First-principles data

amorphous Al2O3 on amorphous In3GaZn2O8, O atom (bonded to 1 H at 1.02 Å and 2 Al at 1.75 to 1.81 Å; bonded to the added H; 3.6 Å into the amorphous Al2O3 from the interface) at interstitial H (charge +1; 4.1 Å into the amorphous Al2O3 from the interface) in a stack by r2SCAN ΔSCF on HSE06 geometries (remark: atoms' shifts narrowly missed their lab check; one small model of the interface; includes a wider rearrangement of the stack) → core-level O 1s binding-energy shift (relative to the mean line inside the amorphous Al2O3 without the defect) 1.35 eV
amorphous phase of In-Ga-Zn-O with 10:1:1 cation stoichiometry, O atom (neighbours Zn at 1.86 Å (which has 3 O), In at 2.12 Å (4 O), In at 2.15 Å (6 O); 2.6 Å from the defect) at an O vacancy with one H 2.6 Å away (charge -1; as H on metal; the missing O was bonded to 3 In; the metals nearest to the vacant site are In at 1.9 Å, In at 2.2 Å, In at 2.3 Å, In at 2.9 Å and Zn at 3.2 Å) by LAK ΔSCF on r2SCAN geometries (remark: not checked against measurements; a learned potential made the glass; it may ionize in a larger cell; metals trap two of the electrons, and in HSE06 such forms are almost never as stable as charge +1; without the cell's charged background, about 0.2 eV higher per unit of positive charge) → core-level O 1s binding-energy shift (relative to its element's mean in the defect-free film) -0.65 eV
fluorinated w-ZnO(101̄0), 11.9 F nm⁻², O atom (bonded to H and C, and to Zn of the surface; donating an H bond to O) of intact adsorbed EtOH, coverage 0.75 per nm² by r2SCAN ΔSCF on r2SCAN+rVV10 geometries (remark: not checked against measurements; the surface is metastable, as it has a lower form) → core-level O 1s binding-energy shift (relative to O bonded to H and C in gaseous EtOH) 0.01 eV, initial-state part of the O 1s shift (relative to O bonded to H and C in gaseous EtOH) 2.04 eV, final-state (screening) part of the O 1s shift (relative to O bonded to H and C in gaseous EtOH) -2.03 eV
cubic Y₂O₃ (space group Ia3̄, no. 206), hafnium dopant on an yttrium site neighboring a silicon dopant on an yttrium site, charge -2, on the Y site with 6 O at 2.25 to 2.33 Å and the Y site with 6 O at 2.28 Å, atom: O with 1 Hf at 1.95 Å and 2 Y at 2.19 to 2.34 Å, 2.0 Å from the defect by r2SCAN ΔSCF (remark: such values missed their lab check) → core-level O 1s binding-energy shift (relative to the perfect crystal) -1.17 eV, initial-state part of the O 1s shift (relative to the perfect crystal) -1.05 eV, final-state (screening) part of the O 1s shift (relative to the perfect crystal) -0.12 eV